Cr1 Ni3 [P4/mmm], platinum incorporated on the nickel sublattice (next to 12 Ni), 1 in 27; r²SCAN; D(E) averaged from about 0.4 eV below to about 0.4 eV above EF 1.344 states/eV per atom
Ba2 Sn3 Zn6 [P31m], neutral missing zinc atom (7-fold site), 33-atom cell; r²SCAN (remark: doubtful: the average over energy may be far from the value at the Fermi level itself, and can even change the other way); D(E) averaged from about 0.4 eV below to about 0.4 eV above EF 0.293 states/eV per atom
Li1 Ni2 P2 [I4/mmm], aluminum incorporated on the lithium sublattice, 1 in 5; mBEEF; D(E) averaged from about 0.4 eV below to about 0.4 eV above EF 0.449 states/eV per atom
Co1 Ga4 Ir2 [R-3m]; WC; D(E) averaged from about 0.4 eV below to about 0.4 eV above EF 0.563 states/eV per atom
Sc2Te [I4/mmm]; vdW-DF-cx; D(E) averaged from about 0.4 eV below to about 0.4 eV above EF 0.952 states/eV per atom
Ba3 O9 Sc2 Zr1 [P-3m1], titanium incorporated on the scandium sublattice, 1 in 4; BEEF-vdW (remark: doubtful: a missing or small moment may come from starting with too little spin, or none); D(E) averaged from about 0.4 eV below to about 0.4 eV above EF 0.706 states/eV per atom; net spin magnetic moment per cell 0.060 μB; largest single-site spin moment (m_max) 0.006 μB
Hf2 N4 Sc1 Zr1 [P2/m]; HSE06; D(E) averaged from about 0.4 eV below to about 0.4 eV above EF 0.241 states/eV per atom
Al4 Cu2 Ir1 Ni1 [Cmm2], silver incorporated on the iridium sublattice, 1 in 4; PBEsol; D(E) averaged from about 0.4 eV below to about 0.4 eV above EF 0.289 states/eV per atom
Ga1 Ge1 Pt1 [F-43m], gold incorporated on the platinum sublattice, 1 in 8; PBEsol; D(E) averaged from about 0.4 eV below to about 0.4 eV above EF 0.292 states/eV per atom
Co1 Ni2 Pd1 Te6 [R3], copper incorporated on the nickel sublattice (next to 1 Pd and 6 Te), 1 in 6; r²SCAN (remark: doubtful: it relaxed to a cell whose proportions differ from the given one's by over 8%); D(E) averaged from about 0.4 eV below to about 0.4 eV above EF 0.583 states/eV per atom
CuAl2-type Ta2Ni, vanadium incorporated on the nickel sublattice, 1 in 8; PBEsol; D(E) averaged from about 0.4 eV below to about 0.4 eV above EF 0.934 states/eV per atom
rock-salt TaC [Fm-3m], iridium incorporated on the tantalum sublattice, 1 in 16; HSE06; D(E) averaged from about 0.4 eV below to about 0.4 eV above EF 0.263 states/eV per atom
Ba1 K2 O9 Ta3 [P-3m1], neutral interstitial barium, 30-atom cell; HSE06; D(E) averaged from about 0.4 eV below to about 0.4 eV above EF 0.167 states/eV per atom
Zr2Ta4C5Si [Pm], neutral C vacancy (site 1 of 5), 24-atom cell; r2SCAN+SOC; D(E) averaged from about 0.4 eV below to about 0.4 eV above EF 0.356 states/eV per atom
PuRh2 [Fd-3m]; TM (remark: doubtful: the cells may be in different spin or electronic states, so their differences needn't come from the stated change); D(E) averaged from about 0.4 eV below to about 0.4 eV above EF 2.129 states/eV per atom; DOS spin polarization near EF 77.01 %; largest single-site spin moment (m_max) 5.055 μB
Br6 Cs2 Ta1 [Fm-3m], neutral missing tantalum atom, 36-atom cell; rev-vdW-DF2; D(E) averaged from about 0.4 eV below to about 0.4 eV above EF 0.528 states/eV per atom